DFT results

When Ti₂Pt₂S₃Se₅ (space group Pm, #6) is calculated with HSE06+D3(BJ), the D(E) averaged from about 0.4 eV below to about 0.4 eV above EF is 0.068 states/eV per atom.

When MgNb₂C (space group Cm, #8) is calculated with HSE03 (remark: doubtful: the average over energy may be far from the value at the Fermi level itself, and can even change the other way), the D(E) averaged from about 0.4 eV below to about 0.4 eV above EF is 0.469 states/eV per atom.

When MnIrPt₂ (space group P4/mmm, #123) is calculated with HSE06, the D(E) averaged from about 0.4 eV below to about 0.4 eV above EF is 0.555 states/eV per atom and the largest single-site spin moment (m_max) is 4.304 μB.

When Cl substituting for O (4-fold site) in BaNb4O6 (space group Cmmm) (1 in 18) is calculated with HISS, the D(E) averaged from about 0.4 eV below to about 0.4 eV above EF is 0.153 states/eV per atom.

When a neutral V vacancy (site 2 of 5) in V11Fe (space group C2/m) (24-atom cell) is calculated with r2SCAN, the D(E) averaged from about 0.4 eV below to about 0.4 eV above EF is 1.275 states/eV per atom.

When HfNi4Si2 (space group P42/mnm) is calculated with GAM, the D(E) averaged from about 0.4 eV below to about 0.4 eV above EF is 0.749 states/eV per atom.

We ran r2SCAN on the neutral barium vacancy in BaAgSn (space group P4/nmm, #129) (24 atoms per supercell) and found that its D(E) averaged from about 0.4 eV below to about 0.4 eV above EF is 0.657 states/eV per atom.

When the neutral lanthanum vacancy (site 2 of 2) in La₃TiAl₂O₉ (space group Cmmm, #65) (30 atoms per supercell) is calculated with BEEF-vdW, the D(E) averaged from about 0.4 eV below to about 0.4 eV above EF is 0.401 states/eV per atom, the total magnetization of the cell is 0.038 μB and the largest single-site spin moment (m_max) is 0.004 μB.

We ran r2SCAN on a carbon atom occupying an oxygen lattice site in corundum-type V₂O₃ (1 of 24 replaced) and found that its D(E) averaged from about 0.4 eV below to about 0.4 eV above EF is 0.456 states/eV per atom, its spin polarisation in the vicinity of the Fermi level is 97.50 %, its total magnetization of the cell is 30 μB and its largest single-site spin moment (m_max) is 1.661 μB.

We ran HSE06 on H substituting for O in infinite-layer SrCuO2 (space group P4/mmm) (1 in 16) and found that its D(E) averaged from about 0.4 eV below to about 0.4 eV above EF is 0.132 states/eV per atom.

We ran PBEsol on neutral antisite manganese on the iridium sublattice in Mn₃Ir (space group Pm3̄m, #221) (32 atoms per supercell) and found that its D(E) averaged from about 0.4 eV below to about 0.4 eV above EF is 1.411 states/eV per atom, its spin polarisation in the vicinity of the Fermi level is 4.93 %, its total magnetization of the cell is 8.585 μB and its largest single-site spin moment (m_max) is 0.743 μB.

We ran r2SCAN on a gold atom occupying a niobium lattice site (11-fold site) in Nb₅Si₃ (space group I4/mcm, #140) (x_Au = 5%) and found that its D(E) averaged from about 0.4 eV below to about 0.4 eV above EF is 0.392 states/eV per atom.

When AgO (space group C2/c, #15) is calculated with SOGGA11, the D(E) averaged from about 0.4 eV below to about 0.4 eV above EF is 0.241 states/eV per atom.

We ran SOGGA on an antimony atom occupying a germanium lattice site in BaMg₂Zn₂Ge₂ (space group R3̄m, #166) (1 of 8 replaced) and found that its D(E) averaged from about 0.4 eV below to about 0.4 eV above EF is 0.247 states/eV per atom.

When IrRh2NiAl4 (space group Amm2) is calculated with vdW-DF-cx, the D(E) averaged from about 0.4 eV below to about 0.4 eV above EF is 0.421 states/eV per atom.

When MnCo₂Ge (space group Fm3̄m, #225) is calculated with PBEsol, the D(E) averaged from about 0.4 eV below to about 0.4 eV above EF is 0.404 states/eV per atom, the spin polarisation in the vicinity of the Fermi level is 60.35 % and the largest single-site spin moment (m_max) is 2.996 μB. Experimentally, MnCo2Ge (Fm-3m) has an ordered moment of 3.61 μB (for Mn, spin moment, neutron scattering).

When NbSn₂Se₂S₄ (space group C2/m, #12) is calculated with HISS, the D(E) averaged from about 0.4 eV below to about 0.4 eV above EF is 0.167 states/eV per atom.

When B19 WIr (space group Pmma, #51) is calculated with MS-B86bl, the D(E) averaged from about 0.4 eV below to about 0.4 eV above EF is 0.617 states/eV per atom.

We ran GAM on Ti₂PtGe₂ (space group P4/mbm, #127) and found that its D(E) averaged from about 0.4 eV below to about 0.4 eV above EF is 0.708 states/eV per atom.

We ran HSE06 on the neutral copper vacancy in Ca₃Cu₂O₅ (space group Immm, #71) (50 atoms per supercell) and found that its D(E) averaged from about 0.4 eV below to about 0.4 eV above EF is 0.120 states/eV per atom.

When Nb₂C (space group P3̄m1, #164) is calculated with PBEsol, the D(E) averaged from about 0.4 eV below to about 0.4 eV above EF is 0.508 states/eV per atom.

We ran r²SCAN-L on Ga substituting for Al in CrPt2Al (space group P4/mmm) (25% Ga) and found that its D(E) averaged from about 0.4 eV below to about 0.4 eV above EF is 0.527 states/eV per atom, its spin polarisation in the vicinity of the Fermi level is 36.36 %, its total magnetization of the cell is 14.98 μB and its largest single-site spin moment (m_max) is 3.340 μB.

When the neutral cobalt vacancy (14-fold site) in Fe₄Co₃Ni (space group Pmmm, #47) (32 atoms per supercell) is calculated with N12, the D(E) averaged from about 0.4 eV below to about 0.4 eV above EF is 1.073 states/eV per atom, the spin polarisation in the vicinity of the Fermi level is -74.00 %, the total magnetization of the cell is 63.83 μB and the largest single-site spin moment (m_max) is 2.723 μB.

We ran PBEsol on a cobalt atom occupying a chromium lattice site in CrNi₅Cu₂ (space group I4/mmm, #139) (1 of 4 replaced) (remark: doubtful) and found that its D(E) averaged from about 0.4 eV below to about 0.4 eV above EF is 1.218 states/eV per atom, its spin polarisation in the vicinity of the Fermi level is -6.58 %, its total magnetization of the cell is 5.494 μB and its largest single-site spin moment (m_max) is 1.750 μB.